rhombohedral ZnZrF6 (zinc hexafluorozirconate) (R-3) was studied in DFT (r2SCAN), where its E_f equals -3.5 eV/atom.
rhombohedral Au3AgS2 (R-3m) was studied in DFT (r2SCAN), where its E_f equals -0.1 eV/atom.
Mg2ZnTe3 (Cc) was studied in SCAN, where its E_f equals -0.8 eV/atom.
hexagonal Ru3Hf3GeAs2 (P-62m) was studied in DFT (r2SCAN), where its E_f equals -0.9 eV/atom.
Within DFT (r2SCAN), monoclinic Mo17RuN36 (Cm) is found to have an E_f of -0.3 eV/atom.
monoclinic Al2Si2O7 (C2/c) was studied in DFT (r2SCAN), where its E_f equals -3.2 eV/atom. When Al2Si2O7 (metakaolinite) is measured, the formation enthalpy is -792.7 kcal/mol, or -3.125 eV/atom (298 K).
orthorhombic NiLa3 (Pnma) was studied in DFT (r2SCAN), where its E_f equals -0.2 eV/atom. Measurements on NiLa3 (Pnma) find a formation enthalpy of -52.1 kJ/mol.
SrP (P-62m) was studied in DFT (r2SCAN), where its E_f equals -1.3 eV/atom.